Simulation summary

compound  space group  system  theory  mean density of states in a window of roughly ±0.4 eV centred on EF [states/eV per atom]
AuCu₂GaS₄  I-42m, no. 121  point defect P_S, substituted fraction x = 1/16  r²SCAN  0.553
C₄Nb₂SiTi  P3m1, no. 156  point defect V_C⁰ (next to 4 Nb), 32 atoms per supercell  GGA-PBEsol  0.346